DFT results

ZrSHCl [R3m], neutral point defect Cl_i, 28-atom cell, chemical potentials of the pure elements by rev-vdW-DF2 → E_form 2.60 eV